First-principles data

When Fe₄Ni₃ in P6/mmm is calculated with r²SCAN, the Fe 3d PDOS at E_F (states/eV/Fe atom) is 0.43 and the Ni 3d PDOS at E_F (states/eV/Ni atom) is 0.31.
When YAu4Bi in F-43m is calculated with r²SCAN, the Y 4d PDOS at E_F (states/eV/Y atom) is 0.24, the Au 5d PDOS at E_F (states/eV/Au atom) is 0.019, the Bi 6s PDOS at E_F (states/eV/Bi atom) is 0.010 and the Bi 6p PDOS at E_F (states/eV/Bi atom) is 0.20.
When Rb₂Ce₂US₆ in C2/m is calculated with r2SCAN+rVV10, the electron band mass is 14.00 mₑ.
We ran r²SCAN on Mg₂InAlF₈ in C2/m and found that its In 5s orbital occupancy per atom is 1.9, its In 5s-band center vs. VBM (occupied states) is -1.25 eV, its In 5p orbital occupancy per atom is 0.4, its In 5p-band center vs. VBM (occupied states) is -4.61 eV, its Al 3p orbital occupancy per atom is 0.5 and its Al 3p-band center vs. VBM (occupied states) is -5.89 eV.